Computed values

At the optB86b-vdW level, a neutral vacant Bi site (Va_Bi) (site 2 of 2) in Bi₃AsSe₂ (space group C2/c) (36-atom cell) (remark: doubtful: the cells may differ in a second way, such as a distortion that only some of them made, so their differences needn't come from the stated change) shows a density of states within about 0.4 eV of the Fermi level of 0.382 states/eV per atom.
According to HISS, a neutral vacant Pt site (Va_Pt) (site 2 of 5) in Y₂Pt₈P (space group Cm) (33-atom cell) has a density of states within about 0.4 eV of the Fermi level of 0.346 states/eV per atom.
At the PBEsol level, a neutral vacant S site (Va_S) in InGaS₂ (space group I4/mcm) (32-atom cell) shows a density of states within about 0.4 eV of the Fermi level of 0.113 states/eV per atom.
According to HSE06, a neutral Ni vacancy (site 2 of 5) in Ni8Ge3Si (space group Imm2) (36-atom cell) has a density of states within about 0.4 eV of the Fermi level of 0.374 states/eV per atom.
At the PBEsol level, a Mn substitutional on vanadium (Mn_V) in ZrNbV₄ (space group F-43m) (1 in 16) shows a density of states within about 0.4 eV of the Fermi level of 1.376 states/eV per atom.
According to PBEsol, a neutral native Sn interstitial (Snᵢ) in Zr₃SnTe₈ (space group P6₃mc) (24-atom cell) has a density of states within about 0.4 eV of the Fermi level of 0.412 states/eV per atom.
According to rev-vdW-DF2, Sc₂Si₃ (space group Fdd2) has a density of states within about 0.4 eV of the Fermi level of 0.392 states/eV per atom.
At the LDA level, a neutral C antisite on the Ge site (C_Ge) (next to 2 C) in Ge₂Si₃C₅ (space group Imm2) (50-atom cell) shows a density of states within about 0.4 eV of the Fermi level of 0.076 states/eV per atom.
At the PBEsol level, Al substituting for Mo in alpha-MoB2 (space group P6/mmm) (1 in 8) shows a density of states within about 0.4 eV of the Fermi level of 0.422 states/eV per atom.
At the OFR2 level, Sr₂Ag₃GaSn₄ (space group P-4m2) (remark: doubtful) shows a density of states within about 0.4 eV of the Fermi level of 0.285 states/eV per atom.
According to r2SCAN, an Ag substitutional on Rh (Ag_Rh) (next to 10 Co and 2 Rh) in Rh₃Co₇ (space group Cm) (1 in 9) has a density of states within about 0.4 eV of the Fermi level of 0.824 states/eV per atom, a spin polarisation near the Fermi level of -59.04 %, a net spin moment of the cell of 45.28 μB and a largest spin moment on one atom of 2.051 μB.
According to r2SCAN, an In substitutional on Pd (In_Pd) in LaPt₄Pd (space group P-6m2) (1 in 6) has a density of states within about 0.4 eV of the Fermi level of 0.625 states/eV per atom.